formula, system, functional, remark, result
"substrate-free HfO2 film 5 cation layers thick, cut parallel to the (111) plane of the cubic Fm-3m crystal", "bare slab, symmetry preserved", one-shot HSE06 on r²SCAN+rVV10 orbitals and geometries, not checked against measurements; keeps its phase only while its symmetry is held; the k-mesh can miss a band edge, IP (average of both sides) 7.94 eV; χ (mean of both faces) 2.27 eV; calculated energy gap (counting any surface states) 5.67 eV
free-standing (011) slab of polar orthorhombic (Pca21) ZrO2 with 4 cation layers, "c as the polar axis, uptake of 3 H2O per surface plus transfer of 1 H⁺ from the positive to the negative surface, cell area 38 Å²", HSE06 on r²SCAN+rVV10 geometries, this method missed its lab check; some molecules are loosely bound and turn easily; sensitive to the arrangement of H; the k-mesh can miss a band edge, bulk-based ionization potential (IP) of the positive polar face 7.58 eV; bulk-based ionization potential (IP) of the negative polar face 7.48 eV
free-standing (011) slab of polar orthorhombic (Pca21) Hf0.5Zr0.5O2 with 4 cation layers, "polar axis along c, alternating Hf and Zr planes, 1 OH⁻ adsorbed on the positive surface and 1 H⁺ on the negative surface per 37 Å² cell", HSE06 on r²SCAN+rVV10 geometries, this method missed its lab check; sensitive to the arrangement of H; the k-mesh can miss a band edge, bulk-based ionization potential (IP) of the positive polar face 8.09 eV; bulk-based ionization potential (IP) of the negative polar face 6.82 eV